Computed values

Calculations on orthorhombic Y6Ru5Pt in #71 with r²SCAN yield a reflectance (450 nm) of 37 %, a reflectance (550 nm) of 43 %, a reflectance (633 nm) of 53 % and a reflectance (650 nm) of 54 %.
Calculations on Pt6AlSn in P4/mmm with r²SCAN yield a reflectance (450 nm) of 66 %, a reflectance (550 nm) of 62 %, a reflectance (633 nm) of 63 % and a reflectance (650 nm) of 63 %.
Calculations on monoclinic Ta5Nb5Mo2 in #12 with r²SCAN yield a reflectance (450 nm) of 53 %, a reflectance (550 nm) of 51 %, a reflectance (633 nm) of 54 % and a reflectance (650 nm) of 55 %.
With r²SCAN+rVV10, we obtain for Pt2Te2Se in R-3m a reflectance (450 nm) of 53 %, a reflectance (550 nm) of 61 %, a reflectance (633 nm) of 65 % and a reflectance (650 nm) of 65 %.
Calculations on La5InAl5 in P-6m2 with r²SCAN yield a reflectance (450 nm) of 58 %, a reflectance (550 nm) of 58 %, a reflectance (633 nm) of 59 % and a reflectance (650 nm) of 59 %.
Calculations on Ca2In5Sn in Pbam with r²SCAN yield a reflectance (450 nm) of 80 %, a reflectance (550 nm) of 82 %, a reflectance (633 nm) of 82 % and a reflectance (650 nm) of 82 %.
Calculations on LaPdZn4 in Pmma with r²SCAN yield a reflectance (450 nm) of 55 %, a reflectance (550 nm) of 60 %, a reflectance (633 nm) of 61 % and a reflectance (650 nm) of 61 %.
With r²SCAN, we obtain for Mg4Pd2Ag in R-3m a reflectance (450 nm) of 56 %, a reflectance (550 nm) of 80 %, a reflectance (633 nm) of 83 % and a reflectance (650 nm) of 83 %.
Calculations on orthorhombic Hf3CSb in #63 with r²SCAN yield a reflectance (450 nm) of 39 %, a reflectance (550 nm) of 45 %, a reflectance (633 nm) of 50 % and a reflectance (650 nm) of 51 %.
Calculations on monoclinic Ca2Ag3Ga2 in #12 with r²SCAN yield a reflectance (450 nm) of 62 %, a reflectance (550 nm) of 64 %, a reflectance (633 nm) of 68 % and a reflectance (650 nm) of 69 %.
With r²SCAN, we obtain for tetragonal Y2RhAu in #123 a reflectance (450 nm) of 33 %, a reflectance (550 nm) of 41 %, a reflectance (633 nm) of 48 % and a reflectance (650 nm) of 53 %.
With r²SCAN, we obtain for SrPdPtGe2 in P4/nmm a reflectance (450 nm) of 47 %, a reflectance (550 nm) of 64 %, a reflectance (633 nm) of 71 % and a reflectance (650 nm) of 71 %.
Calculations on monoclinic Rb2Cu2ScS4 in #12 with r²SCAN yield a reflectance (450 nm) of 22 %, a reflectance (550 nm) of 18 %, a reflectance (633 nm) of 17 % and a reflectance (650 nm) of 17 %.
Calculations on tetragonal Mg2Au2Sn in #127 with r²SCAN yield a reflectance (450 nm) of 77 %, a reflectance (550 nm) of 77 %, a reflectance (633 nm) of 75 % and a reflectance (650 nm) of 76 %.
Calculations on cubic TiTaCrIr in #216 with r²SCAN yield a reflectance (450 nm) of 62 %, a reflectance (550 nm) of 61 %, a reflectance (633 nm) of 65 % and a reflectance (650 nm) of 65 %.
Calculations on orthorhombic Ni8ZnSi2 in #71 with r²SCAN yield a reflectance (450 nm) of 54 %, a reflectance (550 nm) of 63 %, a reflectance (633 nm) of 67 % and a reflectance (650 nm) of 67 %.
Calculations on Mg3Pd4Al7 in C2/m with r²SCAN yield a reflectance (450 nm) of 66 %, a reflectance (550 nm) of 68 %, a reflectance (633 nm) of 70 % and a reflectance (650 nm) of 70 %.
With r²SCAN, we obtain for tetragonal ZrCu2Al5 in #139 a reflectance (450 nm) of 54 %, a reflectance (550 nm) of 56 %, a reflectance (633 nm) of 55 % and a reflectance (650 nm) of 55 %.
Calculations on LaNi2SbAs in P4/nmm with r²SCAN yield a reflectance (450 nm) of 43 %, a reflectance (550 nm) of 47 %, a reflectance (633 nm) of 47 % and a reflectance (650 nm) of 47 %.
Calculations on rhombohedral Zr2SnP in #160 with r²SCAN yield a reflectance (450 nm) of 49 %, a reflectance (550 nm) of 50 %, a reflectance (633 nm) of 48 % and a reflectance (650 nm) of 48 %.
With r²SCAN, we obtain for tetragonal MnCu5Sn2 in #123 a reflectance (450 nm) of 56 %, a reflectance (550 nm) of 61 %, a reflectance (633 nm) of 62 % and a reflectance (650 nm) of 63 %.
With r²SCAN, we obtain for monoclinic Zr2RuIn in #10 a reflectance (450 nm) of 51 %, a reflectance (550 nm) of 55 %, a reflectance (633 nm) of 58 % and a reflectance (650 nm) of 58 %.
With r²SCAN, we obtain for orthorhombic CuAg2ZnGa in #44 a reflectance (450 nm) of 64 %, a reflectance (550 nm) of 64 %, a reflectance (633 nm) of 72 % and a reflectance (650 nm) of 73 %.
Calculations on NbMoS3 in P21/m with r²SCAN yield a reflectance (450 nm) of 38 %, a reflectance (550 nm) of 36 %, a reflectance (633 nm) of 39 % and a reflectance (650 nm) of 39 %.